First-principles data

triclinic NaHg5S6 (P1), close pair
functional: MS-PBEl
remark: doubtful: it includes the strain energy of another functional's geometry
E_int of the pair (< 0 for attraction): -0.508 eV

triclinic In2Al2PSb3 (P1)
functional: optB86b-vdW
theoretical energy separation between the highest filled and lowest empty states: 0.184 eV

monoclinic Sb2OSSe (C2/m)
functional: r²SCAN+D3(BJ)
direction-averaged hole mass mh (harmonic mean): 0.901 m0

hexagonal Zn2WMoN4 (11-20) (P-6m2), 7.2 Å film
functional: rev-vdW-DF2
remark: doubtful
workfunction: 4.33 eV

tetragonal La9AlSn2 (P4/mmm), V(La)^{×} (site 2 of 4), 24-atom cell
functional: GGA-PBEsol
mean density of states in a window of roughly ±0.4 eV centred on EF: 1.196 states/eV per atom

triclinic ordered ReS0.5Se1.5 (P-1)
functional: PET-MAD-S 1.6+D3(BJ) (machine-learned potential)
formation energy from the elements: -0.55 eV/atom

Ta2AlO6 (P42/mnm)
functional: MACE-MPA-0 (machine-learned potential)
remark: without LO-TO splitting
maximum zone-center phonon frequency (no LO-TO splitting): 723 1/cm

monoclinic silver tetrachloroaurate (AgAuCl4) (C2/c), 2D slab, 1 layer
functional: r²SCAN+D3(BJ)
VBM depth below vacuum: 7.01 eV

ZrV2B2 (I4/mmm), (100) surface, 10.2 Å film
functional: HSE
theoretical bandgap energy: 0.00 eV

monoclinic In3Ga2AsSb4 (C2), Si(Ga) (site 2 of 2), 1 in 6
functional: r²SCAN
cell parameter a: 6.312 Å
cell length b: 31.53 Å
lattice constant c: 4.447 Å
mean dopant-site bond length (CN = 4): 2.650 Å
volume change per atom: 0.407 %

Mg6LaSc (P4/mmm), neutral Mg vacancy (next to 2 La, 10 Mg and 2 Sc), 32-atom cell, from the pure elements
functional: HSE
remark: doubtful: it includes the strain energy of another functional's geometry
formation energy E_f: 1.07 eV

monoclinic silicon diselenide (SiSe2) (P21/c), Cl(Se) (site 3 of 4), 1 in 32
functional: DFT-LDA
remark: doubtful: it includes the strain energy of another functional's geometry
ΔE_sub: 0.46 eV

hexagonal Zr5Sn3C (P63/mcm), V(Zr)^{×} (8-fold site), 36-atom cell, from the pure elements
functional: r²SCAN
formation energy E_f: 1.81 eV

CoPdNi3 (Cm), (010) surface, 6.4 Å film
functional: r²SCAN
workfunction: 4.41 eV

cubic NbRhCoGa (110) (F-43m), 4.3 Å film
functional: BEEF-vdW
net spin moment: 0.00 μB/atom

tetragonal Nb2Co (101) (I4/mcm), 7.7 Å film
functional: HSE
theoretical bandgap energy: 0.00 eV